[r2SCAN+rVV10] glassy As2Se3, one H2O molecule, at one cell's lowest site, centred 2.62 Å from the nearest atom of the undisturbed glass, closest contact H to Se 2.44 Å, at rest (remark: a learned potential made the glass): ω_harm of the guest (highest mode, fixed host) = 3650 cm^-1, harmonic vibrational frequency of the guest's 2nd highest mode with the glass atoms frozen = 3570 cm^-1, 3rd highest guest harmonic frequency in the frozen-host approximation = 1590 cm^-1, 4th highest harmonic normal-mode frequency of the gas species with the glass network fixed = 470 cm^-1, 5th highest harmonic normal-mode frequency of the gas species with the glass network fixed = 410 cm^-1, 6th highest harmonic normal-mode frequency of the gas species with the glass network fixed = 320 cm^-1
[r2SCAN+rVV10] glassy LaAlO3, one H2 molecule, at one cell's lowest site, centred 2.44 Å from the nearest atom of the undisturbed glass, closest contact H to O 2.28 Å, at rest (remark: a learned potential made the glass; a structure isn't fully relaxed): ω_harm of the guest (highest mode, fixed host) = 4240 cm^-1, harmonic vibrational frequency of the guest's 2nd highest mode with the glass atoms frozen = 620 cm^-1, 3rd highest guest harmonic frequency in the frozen-host approximation = 500 cm^-1, 4th highest harmonic normal-mode frequency of the gas species with the glass network fixed = 360 cm^-1, 5th highest harmonic normal-mode frequency of the gas species with the glass network fixed = 290 cm^-1, 6th highest harmonic normal-mode frequency of the gas species with the glass network fixed = 200 cm^-1
[r2SCAN+rVV10] silicon-rich amorphous SiN:H network in which H makes up 13% of the atoms (Si52N56H16 cell), one Ar atom, at one cell's bottleneck, in a ring of 8 Si and 5 N atoms, centred 1.39 Å from the nearest atom of the undisturbed glass, closest contact Ar to H 2.13 Å, at the transition state (remark: the glass is a bond-switching model): ω_harm of the guest (highest mode, fixed host) = 310 cm^-1, harmonic vibrational frequency of the guest's 2nd highest mode with the glass atoms frozen = 170 cm^-1
[r2SCAN+rVV10] OSG (SiCOH) with one methyl group per Si atom (modeled as Si22C22O33H66), one Kr atom, at one cell's bottleneck, centred 1.68 Å from the nearest atom of the undisturbed glass, closest contact Kr to H 2.78 Å, at the transition state (remark: the glass is a bond-switching model; what the saddle joins is unconfirmed; the top is approximate, as no saddle converged): ω_harm of the guest (highest mode, fixed host) = 110 cm^-1, harmonic vibrational frequency of the guest's 2nd highest mode with the glass atoms frozen = 70 cm^-1
[r2SCAN+rVV10] regular-density glassy SiO2 (structure created by bond switching), one Xe atom, at one cell's bottleneck, in a ring of 10 Si and 10 O atoms, centred 2.56 Å from the nearest atom of the undisturbed glass, closest contact Xe to O 2.92 Å, at the transition state (remark: the glass is a bond-switching model): ω_harm of the guest (highest mode, fixed host) = 140 cm^-1, harmonic vibrational frequency of the guest's 2nd highest mode with the glass atoms frozen = 90 cm^-1
[r2SCAN+rVV10] glassy TiSi2O6, one Ne atom, at one cell's bottleneck, in a ring of 3 Ti, 3 Si and 6 O atoms, centred 2.17 Å from the nearest atom of the undisturbed glass, closest contact Ne to O 2.45 Å, at the transition state (remark: a learned potential made the glass): ω_harm of the guest (highest mode, fixed host) = 250 cm^-1, harmonic vibrational frequency of the guest's 2nd highest mode with the glass atoms frozen = 210 cm^-1
[r2SCAN+rVV10] amorphous GeSe2, one CH4 molecule, at one cell's lowest site, centred 3.45 Å from the nearest atom of the undisturbed glass, closest contact H to Se 2.98 Å, at rest (remark: a learned potential made the glass): 13th highest harmonic normal-mode frequency of the gas species with the glass network fixed = 110 cm^-1, 14th highest harmonic normal-mode frequency of the gas species with the glass network fixed = 100 cm^-1, 15th highest harmonic normal-mode frequency of the gas species with the glass network fixed = 80 cm^-1
[r2SCAN+rVV10] amorphous Ta2O5, one Kr atom, at one cell's bottleneck, in a ring of 6 Ta and 6 O atoms, centred 1.97 Å from the nearest atom of the undisturbed glass, closest contact Kr to O 2.75 Å, at the transition state (remark: a learned potential made the glass; bonds of the glass change): ω_harm of the guest (highest mode, fixed host) = 180 cm^-1, harmonic vibrational frequency of the guest's 2nd highest mode with the glass atoms frozen = 160 cm^-1